First-principles data

compound & symmetry & theory & volume [A^3/atom] \\
\hline
CoV2N3 & Amm2 & GGA-PBEsol & 8.4 \\
Ge2Se5 & P21/c & r2SCAN+rVV10 & 29.1 \\